DFT results

Compound & Case & Method & Remark & ¹⁷⁷Hf principal hyperfine coupling constant (smallest in magnitude) [MHz] & ¹⁷⁷Hf A-tensor eigenvalue of intermediate magnitude [MHz] & Principal component of A(¹⁷⁷Hf) with the largest absolute value [MHz] \\
\hline
monoclinic HfO₂ & scandium-niobium pair (Sc(Hf)–Nb(Hf)), charge -1, spin 1/2, about C1 symmetry, nucleus: Hf with 7 O at 2.05 to 2.25 Å, 3.4 Å from the atom with the most spin & DFT-HSE06 & hardly checked against measurements for such a metal; the isotropic part lacks core polarization & 4.76 & 5.49 & 6.69 \\